crystal; case; theory; remark; result
short-circuited Mo(110)/ZrO₂(001)/Mo(110) capacitor with a polar Pca2_1 film; 8 cation planes thick, bcc Mo strained to fit the film, abrupt single-domain model, polarization counted from cubic fluorite, with 1/2 O added for each outermost cation at its top interface; TASK on r2SCAN+rVV10 geometries; not checked against measurements; difference between the polarities in the two interfaces' mean electron barrier (polarized up minus down) 0.03 eV
polar Pca2_1 Hf₀.₅Zr₀.₅O₂(001) slab between the Ti faces of two TiN(111) electrodes shorted together; 8 cation planes thick, ordered alloy, rock-salt TiN strained to fit the film, abrupt single-domain model, polarization counted from cubic fluorite, with Al in place of the metal of the electrode's first plane at its top interface; PBEsol on r2SCAN+rVV10 geometries; "not checked against measurements; electrons in the film probably pin an interface's barrier"; difference between the polarities in the two interfaces' mean electron barrier (polarized up minus down) 0.05 eV
ferroelectric orthorhombic (Pca2_1) Hf₀.₅Zr₀.₅O₂(111) sandwiched between short-circuited Rh(111) electrodes; 6 cation planes thick, ordered alloy, fcc Rh strained to fit the film, abrupt single-domain model, polarization counted from cubic fluorite, with 1 O added for each outermost cation at its top interface; RPBE on r2SCAN+rVV10 geometries; not checked against measurements; "difference between the polarities in the two interfaces' mean electron barrier (polarized up minus down) 0.09 eV; energy difference between the polarities (polarized up minus down) -0.62 J/m²"
short-circuited W(110)/HfO₂(001)/W(110) capacitor with a polar Pca2_1 film; 8 cation planes thick, bcc W strained to fit the film, abrupt single-domain model, polarization counted from cubic fluorite, with 1/2 H added for each outermost cation at its top interface; TASK on r2SCAN+rVV10 geometries; not checked against measurements; difference between the polarities in the two interfaces' mean electron barrier (polarized up minus down) -0.17 eV
shorted capacitor of wurtzite Al0.67Sc0.33N (0001) on Pt(111) and under W-ended WN(0001); 8 cation planes thick, ordered alloy with zigzag chains of the rarer cation, fcc Pt and NiAs-type WN strained to fit the film, abrupt single-domain model; TASK on r2SCAN+rVV10 geometries; not checked against measurements; difference between the polarities in the two interfaces' mean electron barrier (polarized up minus down) 0.20 eV
a shorted capacitor of polar (Pca21) Hf0.5Zr0.5O2 (001) between Ta-ended TaN(111) electrodes; 8 cation planes thick, ordered alloy, rock-salt TaN strained to fit the film, abrupt single-domain model, polarization counted from cubic fluorite, with 1/2 H added for each outermost cation at its top interface; LDA on r2SCAN+rVV10 geometries; "not checked against measurements; an electrode reconstructed"; "difference between the polarities in the two interfaces' mean electron barrier (polarized up minus down) -0.31 eV; energy difference between the polarities (polarized up minus down) -0.16 J/m²"
a shorted capacitor of tetragonal (P4mm) PbTiO3 (001) between Ir(001) electrodes; 16 cation planes thick, ending in TiO2 below and PbO above, fcc Ir strained to fit the film, abrupt single-domain model; RPBE on r2SCAN+rVV10 geometries; "not checked against measurements; carriers spilled into the film in r2SCAN+rVV10, so barriers and fields reflect a pinned band edge, not the interface"; difference between the polarities in the two interfaces' mean electron barrier (polarized up minus down) 0.63 eV